Computed values

Within DFT-LDA, Sr2Zn3NiSi4N2 in C222 (remark: doubtful: it includes the strain energy of another functional's geometry) is found to have a mixing enthalpy with respect to I4/mmm SrNi₂Si₂N and I4/mmm SrZn₂Si₂N of -18.37 meV per atom.